{"compound": "reaction Ti(CH3)2(Cp)* → Ti(CH3)(Cp)* + CH3* on N/Ti-terminated TiN(100)", "method": "RPBE//rev-vdW-DF2", "E_TS − E_IS, with the adsorbed reactant as initial state [eV]": 1.16}
{"compound": "elementary step Al(CH3)2Cl2* + * → Al(CH3)2Cl* + Cl* on Al3Ta(110) with Al termination", "method": "r2SCAN+rVV10//rev-vdW-DF2", "remark": "the same calculation in rev-vdW-DF2 missed its lab check; an earlier saddle may be higher", "E_TS − E_IS, with the adsorbed reactant as initial state [eV]": 0.64}